Simulation summary

formula	system	theory	remark	result
bare Cu(111) slab	reaction C4H9S* + H2O → Et2S + OH* at a full inhibitor layer of diethyl sulfide (bound by Et2S → C4H9S* + ½ H2; 2.7 per nm²), 1.48 nm² supercell	rev-vdW-DF2//r2SCAN+rVV10	r2SCAN+rVV10 missed its lab check on layers' densities and losses	Ea from the adsorbed state 0.65 eV; transition-state energy referenced to the reactants at infinite separation 0.30 eV; reaction energy with the products still adsorbed, referenced to the separated reactants -0.77 eV; ΔEr for non-interacting reactants going to non-interacting products 0.07 eV; desorption energy of the gaseous by-product 0.83 eV
a-SiO2 (4.1 OH/nm²)	reaction O-H* + Co(iPr-amd)2 → O-Co(iPr-amd)* + HiPr-amd (Co(iPr-amd)2 = bis(N,N'-diisopropylacetamidinato)cobalt) at a full inhibitor layer of (dimethylamino)trimethylsilane (bound by SiMe3(NMe2) + H* → SiC3H9* + C2H7N; 2.8 per nm²), less one molecule per cell,, 1.45 nm² supercell, gas pressure 10 Pa	transition-state theory on r2SCAN+rVV10	not checked against measurements; one patch of a glass that a learned potential made; the slab has a lower form; with estimated vibrations	base-10 logarithm of the per-site net rate in s⁻¹ at 150 °C, assuming no competing reactions -0.3; base-10 logarithm of the per-site net rate in s⁻¹ at 250 °C, assuming no competing reactions -1.2; base-10 logarithm of the per-site net rate in s⁻¹ at 350 °C, assuming no competing reactions -1.8
clean TiN(100)	reaction Ru(tmm)(CO)3 → Ru(tmm)(CO)2* + CO* (Ru(tmm)(CO)3 = tricarbonyl(trimethylenemethane)ruthenium) at a full inhibitor layer of acetone (bound by acetone → C3H5O* + ½ H2; 3.4 per nm²), 1.78 nm² supercell	rev-vdW-DF2//r2SCAN+rVV10	not checked against measurements; from a constrained structure, not a true saddle; its electronic state is in doubt	Ea from the adsorbed state 1.50 eV
bare Ru(0001) slab	reaction Hf(NMe2)4 → C8H23HfN4* + H* (by C-H scission; Hf(NMe2)4 = tetrakis(dimethylamido)hafnium) at a full inhibitor layer of butylsilane (bound by SiH3(nBu) → SiC4H10* + H2; 6.3 per nm²), less one molecule per cell,, 1.57 nm² supercell, gas pressure 10 Pa	transition-state theory on rev-vdW-DF2//r2SCAN+rVV10	not checked against measurements; a surface atom is drawn up, over an unknown barrier; from a constrained structure, not a true saddle; the reference layer relaxed to a lower form; with estimated vibrations	Arrhenius activation energy Ea with the adsorbed state as initial state, T = 250 °C 5.76 eV; log10 of the forward rate constant from the adsorbed state (s⁻¹) at 250 °C -46.9; log10 of the reaction probability at 250 °C -61.8
a-HfO2 (6.7 OH/nm²)	inhibitor layer of 1-octanethiol (bound by OctSH + OH* → C8H17S* + H2O), 1.19 nm² supercell	rev-vdW-DF2//r2SCAN+rVV10	r2SCAN+rVV10 missed its lab check on layers' densities and losses; one patch of a glass that a learned potential made; the full layer is unfavourable at 200 °C and 100 Pa	saturation density of molecules, until sites are exhausted or further molecules bind over 0.7 eV more weakly than the first 4.2 molecules per nm²
bare W(110) slab	(cyclopentadienyl)tris(dimethylamido)hafnium adsorbed on a full inhibitor layer of octylphosphonic acid (bound by OctPO3H2 → PC8H18O3* + ½ H2; 5.4 per nm²), 1.48 nm² supercell, gas pressure 10 Pa	transition-state theory on optB88-vdW//r2SCAN+rVV10	not checked against measurements; with estimated vibrations	lg θeq for molecular adsorption at 250 °C, with no reactions considered -7.4